Computed values

Q: What does HSE06 give for AlScCuSe2Te2 (space group C2, #5)?
A: The average DOS within approximately ±0.2 eV of the Fermi level is 0.104 states/eV per atom.

Task: estimate the rMS-RPBEl result for CuNiCo (space group P3m1, #156) (at 12 GPa).
Answer: average DOS within approximately ±0.2 eV of the Fermi level 0.914 states/eV per atom, ⟨vF⟩ 3.446 10⁵ m/s, near-EF spin polarization -66.02 % and largest local magnetic moment (spin contribution) 1.788 μ_B

Q: What does HSE06+D3 give for C6FI2N3O6 (space group C2, #5)?
A: The computed bandgap is 3.1 eV.

Task: estimate the HSEsol result for Sn4PdNiRu2Ta4 (space group I-4, #82).
Answer: electron effective mass m* 0.54 m₀